DFT results

Si(110), with one H on each top Si atom, then modified (added H: 3.2 per nm²), recoil ejection of H from the surface, kick along the outward normal to the H atom, which has 1 H-Si bond to the surface and is outermost, 1.25 nm² cell at 0 K, one trajectory after a recoil of 4.327 eV
functional: r2SCAN molecular dynamics
restoring force on H at 1.93 fs: 2.54 eV/Å
restoring force on H at 4.21 fs: 2.74 eV/Å
restoring force on H at 7.22 fs: 1.43 eV/Å
restoring force on H at 11.19 fs: 0.70 eV/Å
restoring force on H at 17.86 fs: 0.25 eV/Å